Simulation summary

* AuCl (P4_2/ncm): HSE06 hybrid DFT computed least direct gap 2.97 eV
* SrMgCu2P2 (P63/mmc): HSE06 hybrid DFT computed least direct gap 1.18 eV, density 4.66 g/cm³
* LuTa2O5N (C2): GGA-PBE computed least direct gap 3.30 eV
* Cs2P4S11 (C2): r2SCAN+rVV10 computed least direct gap 2.83 eV
* TlAgI2 (I4/mcm): GGA-PBE computed least direct gap 1.63 eV
* Li2SeO4·H2O (P2_1): r2SCAN+rVV10 computed least direct gap 5.10 eV
* ZnIn2At4 (P2_1): HSE06 hybrid DFT computed least direct gap 2.15 eV
* Ni3PtO6 (R3): r2SCAN meta-GGA computed least direct gap 0.83 eV
* Cs3Sb7 (R3m): HSEsol computed least direct gap 1.85 eV, density 4.49 g/cm³
* FeO(SO4) (C2/c): r2SCAN meta-GGA computed least direct gap 0.96 eV
* LaBe3As3 (P-31m): HSE06 hybrid DFT computed least direct gap 1.20 eV
* FeAsTe (P21/c): HSE06 hybrid DFT computed least direct gap 0.48 eV
* vacancy-ordered double perovskite Cs2TiBr6: HSE06 hybrid DFT computed least direct gap 2.74 eV
* Ca2C2S (P4/nmm): HSE06 hybrid DFT computed least direct gap 3.78 eV
* CsNbCl6 (R-3m): HSE06 hybrid DFT computed least direct gap 3.21 eV
* Co2Al3V5O20 (Cmcm): r2SCANh computed least direct gap 3.44 eV, density 4.04 g/cm³